At the PBEsol level, yttrium oxide (YO₂) (space group No. 136) shows a formation energy per atom of -2.6 eV per atom.
According to HSE06, FeIO₂ (space group No. 12) has a maximum atom-resolved spin moment of 4.188 Bohr magnetons.
At the PBEsol level, the Au-In-Sn compound Au₂InSn (space group No. 160) shows a near-Fermi-level density of states (DOS, window half-width ≈ 0.2 eV) of 0.399 states/eV per atom, an average Fermi velocity of 10.10 10⁵ m/s and a relative energy E_rel (reference: Pmmn structure) of 98.54 meV/atom.
At the SevenNet-l3i5 (machine-learned potential) level, Ni3Si (space group Fm-3m) shows a formation energy per atom of -0.4 eV per atom. As measured, Ni3Si (L12, Pm-3m) has a formation enthalpy of -148.5 kJ/mol.
At the r2SCAN level, VCrPt14 (space group Imm2) shows a density ρ of 19.41 g/cm3, a ⟨dNN⟩ of 2.729 Å, a unit-cell parameter a of 5.487 Å, a b-axis lattice constant of 9.296 Å, a lattice parameter c of 9.509 Å and an average distance from the Cr site to its 12 nearest neighbors of 2.794 Å.
According to MACE-MPA-0 (machine-learned potential), the Rh-Co-Al compound RhCo₃Al₄ (space group No. 123) has an isotropic shear modulus μ (Hill approximation) of 111.0 GPa, a VRH-averaged elastic modulus E of 279.3 GPa, a C11 of 315.6 GPa, a C12 of 129.1 GPa, a C13 of 135.8 GPa and a C33 of 298.8 GPa.
According to SG4, A15 GeNb₃ (remark: doubtful: the average over energy may be far from the value at the Fermi level itself, and can even change the other way) has a near-Fermi-level density of states (DOS, window half-width ≈ 0.2 eV) of 1.405 states/eV per atom.
At the BEEF-vdW level, CaNPPb₂ (space group No. 123) shows a near-Fermi-level density of states (DOS, window half-width ≈ 0.2 eV) of 0.374 states/eV per atom.